Task: estimate the r2SCAN+rVV10 result for a ferroelectric o-phase (Pca21) Hf0.5Zr0.5O2 (001) layer between two grounded Ta-terminated TaN (111) contacts (8 cation planes thick, ordered alloy, rock-salt TaN strained to fit the film, abrupt single-domain model, polarization counted from cubic fluorite, with 1/2 N added for each outermost cation at its top interface, polarized away from the top interface, at the interface that the polarization points toward) (remark: not checked against measurements; an electrode reconstructed).
Answer: d_int (last cation plane of the film to first plane of the electrode) 2.55 Å, out-of-plane buckling of the electrode's atomic layer adjacent to the film 0.39 Å, Bader charge summed over the near half of the electrode, per interface area 1.42 e/nm², mean QTAIM charge of the outermost O atoms in the film -1.32 e and Δz_max of the film's O beyond its outermost cations 1.02 Å

Task: estimate the r2SCAN+rVV10 result for a ferroelectric o-phase (Pca21) Hf0.5Zr0.5O2 (001) layer between two grounded Ti-terminated TiN (111) contacts (8 cation planes thick, ordered alloy, rock-salt TiN strained to fit the film, single domain, polarization counted from cubic fluorite, with Sn in place of all the outermost cations at its top interface, polarized away from the top interface, at the interface that the polarization points toward) (remark: not checked against measurements; an interface reacted; the film became distorted at an interface; the film reconstructed here).
Answer: d_int (last cation plane of the film to first plane of the electrode) 2.67 Å, out-of-plane buckling of the electrode's atomic layer adjacent to the film 0.15 Å, Bader charge summed over the near half of the electrode, per interface area 5.96 e/nm², mean QTAIM charge of the outermost O atoms in the film -1.41 e and Δz_max of the film's O beyond its outermost cations 1.60 Å